Within DFT-r2SCAN, an O atom (bonded to 2 Ga and 1 Zn; 3.33 Å from the defect) at interstitial H (charge -1; as a hydroxyl; nearest metals Zn at 2.4 Å, Ga at 2.6 Å, In at 2.6 Å, In at 2.7 Å and Ga at 2.9 Å) in low-density non-crystalline InGaZnO4 (mass density 5.24 g/cm³) (remark: such values missed their lab check; a learned potential made the glass; metals trap two of the electrons, and in HSE06 such forms are almost never as stable as charge +1) is found to have a quadrupole coupling C_Q of ¹⁷O of 4.99 MHz and a field-gradient asymmetry η of 0.64.